First-principles data

Lu₂CAt₂ [P-3m1, no. 164], nanosheet, 1-layer
functional: rVV10
ionisation energy: 4.37 eV

ordered Mg₀.₄Zn₀.₆S₀.₂Se₀.₈ [R3m, no. 160], Ag at the Mg position (site 2 of 2), sublattice concentration 1/8
functional: DFT (r2SCAN)
lattice parameter along the a axis: 4.020 Å
unit-cell edge length c: 50.20 Å
mean distance between the dopant and its 4 nearest neighbours: 2.601 Å
change in cell volume per atom: -0.001 %

ZrWCoSi₂ (100) surface [I-4m2, no. 119], 3.7 Å thick film
functional: BLYP
E_vac − EF: 3.59 eV

HfCo₄As₂ [P4₂/mnm, no. 136], Si at the As position, sublattice concentration 1/8
functional: DFT (r2SCAN)
density of states N(E) averaged over approximately EF ± 0.4 eV: 0.604 states/eV per atom
spin polarisation of the electronic states near the Fermi level: -42.22 %
total spin magnetic moment of the cell: 23.13 μ_B
max. atomic spin moment ms: 1.576 μ_B

MgBePb₂As₄ [I-4, no. 82]
functional: PBE0
calculated energy gap: 0.95 eV

HfPd2Ag [P4/mmm], (110) surface, 7.2 Å film
functional: HSE12s
E_vac − EF: 4.33 eV

Mo₂RuSe₄ [P-1, no. 2]
functional: hybrid DFT (HSE06)
calculated largest gap near EF: 0.958 eV
calculated E_gap (HOMO-LUMO): 0.958 eV
measured: Mo2RuSe4 (Chevrel phase, R-3): band gap = 1.3 eV

CaIn₂Te₃S [C2, no. 5]
functional: DFT (r2SCAN)
direction-averaged hole mass mh (harmonic mean): 0.570 m_e

Sr2Ni3 [P-3m1], (10-10) surface, 3.5 Å film
functional: HSE03
remark: doubtful
E_vac − EF: 3.08 eV

PdTl2Br2Cl4 [I4/mmm], (100) surface, 10.4 Å film
functional: DFT-PBEsol
ionisation energy: 6.82 eV

Pd₃Si₄ [C2/m, no. 12]
functional: DFT-PBEsol
formation energy per atom: -0.41 eV atom⁻¹

Mg₈Rh₂Au [C2/m, no. 12]
functional: DFT (r2SCAN)
minimum interatomic distance: 2.651 Å